Computed values

crystal & symmetry & system & functional & remark & result \\
\hline
pyrite-type CdSe$_{2}$ & Pa-3 & - & r²SCAN+rVV10 & - & lattice thermal conductivity along the most conductive direction at room temperature (BTE, r2SCAN) 1.71 W/(m·K) \\
orthorhombic VMnB$_{3}$ (vanadium manganese boride) & Cmcm & transition: Néel & r²SCAN linear response, Monte Carlo & - & linear-response Néel temperature T$_{N}$ 821 K \\
orthorhombic Na$_{2}$UTeO$_{7}$ & Ama2 & - & perturbation theory (r²SCAN) & - & optical dielectric constant (AMSET input) 3.7 \\
rhombohedral Ta$_{2}$Mo$_{2}$O$_{11}$ (tantalum molybdenum oxide) & R-3m & - & a fit to the RPA's screening (on r²SCAN's bands) & - & reciprocal screening length 1.27 Å⁻¹ \\
orthorhombic Cu$_{2}$CdSiTe$_{2}$S$_{2}$ & Fmm2 & - & phonons at Γ and the response to a field (r²SCAN+rVV10) & - & zero-frequency dielectric constant ε(0) given to AMSET 11.7; ħω_po 21 meV \\
trigonal ZnAl$_{2}$ intermetallic & P-3m1 & - & phonons alone in r²SCAN, at 300 K & - & electron λ$_{mfp}$ (300 K, r2SCAN, any SOC correction applied) 17.4 nm; r2SCAN electron-phonon resistivity at room temperature, SOC-corrected where applicable 3.73 μΩ cm \\
orthorhombic MoCoB$_{2}$ (molybdenum cobalt boride) & Pnma & (001) facet, spin-unpolarized & PBEsol & - & workfunction 5.1 eV \\
tetragonal ScTl intermetallic & P4/mmm & - & r²SCAN, from the Fermi surface & - & ⟨ħω_p⟩ 4.48 eV \\
tetragonal Hf$_{2}$NbSi$_{2}$ (hafnium niobium silicide) & P4/mbm & (310) facet & r²SCAN & - & surface energy γ 2.5 J/m² \\
tetragonal AgMg$_{2}$InTe$_{4}$ (silver magnesium indium telluride) & I-42m & - & r²SCAN+rVV10 with the gap of HSE06, with independent particles & - & largest principal refractive index at 1550 nm 2.61 \\
CsPt2Te3 & R-3m & - & r²SCAN+rVV10 & - & cell volume per atom 32 Å³ per atom \\
monoclinic Cu$_{2}$ZnGeTeS$_{3}$ & Cm & - & HSE06 & - & calculated E$_{gap}$ 1.2 eV \\
trigonal PdTeSe & P-3m1 & spin-orbit: if heavy & the Boltzmann equation for a metal (r²SCAN, scaled by Ziman's formula, with PBEsol's spin-orbit correction) & - & phonon-limited resistivity at 77 K from the Ziman formula (r2SCAN, including any spin-orbit correction) 6.02 μΩ cm \\
monoclinic SnPN$_{3}$ & P2$_{1}$ & - & Boltzmann equation in the hybrid HSE06 & - & coherence (tunnelling) conductivity normalised to total κ$_{L}$ at room temperature (HSE06 + BTE) 0.70 %; κ$_{L}$,max/κ$_{L}$,min (HSE06, 300 K) 1.42; lowest principal lattice thermal conductivity κ$_{lat}$ at room temperature with the HSE06 hybrid functional 11.3 W/(m·K); mean relative phonon linewidth at room temperature (HSE06) 1.1 %; average lattice thermal conductivity at room temperature from the Boltzmann transport equation (HSE06) 13.77 W/(m·K) \\
orthorhombic Pd$_{3}$Sn$_{2}$As (palladium tin arsenide) & Cmc2$_{1}$ & - & r²SCAN & - & shear modulus 35 GPa; Young's modulus (Y) 95 GPa \\
Zn3MoN4 & Pmn21 & - & r²SCAN with the gap of HSE06, with independent particles & - & 193 nm k value of the film 1.76; real part of the film's complex refractive index at 193 nm 2.66 \\
cubic Y$_{3}$Au$_{3}$Sb$_{4}$ (yttrium gold antimonide) & I-43d & - & PBEsol, on the structure from r²SCAN0, of the electrons alone, at long wavelengths & - & PBEsol refractive index 5.097; optical birefringence from the PBEsol functional 0.000 \\
triclinic Bi$_{4}$O$_{7}$ (bismuth oxide) & P-1 & temperature: 300, grain: 20 & Boltzmann equation in PET-MAD, on a structure that the potential relaxed and DFT didn't & - & isotropic average of the lattice thermal conductivity κ$_{l}$ at room temperature from MLP-based BTE calculations 1.04 W/(m·K); lattice thermal conductivity (LTC) along the highest-LTC direction, MLFF-based BTE, 300 K 1.34 W/(m·K); lattice thermal conductivity along the least conductive direction at room temperature (BTE, machine-learned potential) 0.77 W/(m·K); MLIP-based Boltzmann-transport lattice thermal conductivity anisotropy (highest/lowest direction) at room temperature 1.75; Tr(κ$_{L}$)/3 of the isotope-pure crystal at room temperature from the phonon Boltzmann equation with an ML interatomic potential 1.04 W/(m·K); average phonon broadening relative to mode frequency at room temperature from the BTE with a machine-learning force field 6.90 % \\
orthorhombic Zr$_{5}$Bi intermetallic & Cmmm & - & r²SCAN & - & ΔH$_{f}$ -0.2 eV atom⁻¹ \\
SrPd4Sb2 & P42/mnm & - & r²SCAN+rVV10 & - & total magnetic moment per atom 0.0 μB/atom \\
rhombohedral Ca$_{3}$SnSe$_{4}$ (calcium tin selenide) & R-3m & (0001) facet & r²SCAN+rVV10 & - & ionization energy 5.2 eV \\
SrCaF4 & Cmc21 & (041) surface, another cut & r²SCAN+rVV10 & may be polar & surface energy γ 0.7 J/m² \\
TcP3 & Pnma & - & r²SCAN & - & shear modulus 132 GPa; Young's modulus (Y) 315 GPa \\
ZrTaC2 & P4/mmm & - & r²SCAN & - & ΔH$_{f}$ -0.8 eV atom⁻¹ \\
hexagonal BaGeTeO$_{6}$ & P-6c2 & - & r²SCAN+rVV10 & - & density ρ 5.52 g/cm³; decomposition energy (negative if stable) -57 meV per atom; E$_{coh}$ per atom 4.89 eV atom⁻¹ \\
tetragonal HfTe$_{4}$ (hafnium telluride) & P4/mcc & - & r²SCAN+rVV10 & - & density ρ 7.31 g/cm³; decomposition energy (negative if stable) 20 meV per atom; E$_{coh}$ per atom 3.92 eV atom⁻¹; electronic DOS g(E$_{F}$) 0.20 per eV per atom \\
BiMgO3 & R3 & wavelength: 430, thickness: 2000, diameter: 80, bias: 5, gap: HSE06, bands: semilocal & AMSET (on r²SCAN's bands) & - & μ$_{e}$ in the photodiode 12.5 cm2/V·s; μ$_{p}$ in the photodiode 5.6 cm2/V·s \\
monoclinic Sr$_{3}$B$_{2}$S$_{6}$ & C2/c & - & r²SCAN & - & density ρ 3.07 g/cm³; decomposition energy (negative if stable) -17 meV per atom; E$_{coh}$ per atom 4.84 eV atom⁻¹ \\
orthorhombic Pr$_{3}$Pd$_{4}$Ge$_{4}$ (praseodymium palladium germanide) & Immm & (105) facet & r²SCAN & - & surface energy γ 1.2 J/m² \\
orthorhombic CrAlB (chromium aluminum boride) & Cmcm & - & r²SCAN & - & width of the spectral range with hyperbolic behavior 0.00 eV; metric chroma (C*) 4; lightness L* 76; redness (a*) 1; CIE b* 4; minimum ħω_p over polarizations 1.24 eV \\
rhombohedral Rb$_{3}$Ga$_{2}$As$_{2}$ (rubidium gallium arsenide) & R-3m & (10-14) facet & r²SCAN+rVV10 & - & workfunction 3.0 eV \\
antiperovskite Ni$_{3}$ZnC & - & - & PBEsol & - & shear modulus 65 GPa; Young's modulus (Y) 178 GPa \\